Au2O3 (Fdd2), +2.4% uniaxial strain along [001], other dimensions held by AM05 -> m_e* 0.97 m0
VBrCl (Cm), +1% uniaxial strain along [100] by HSE06 -> highest spin magnetic moment among all atomic sites 2.467 μ_B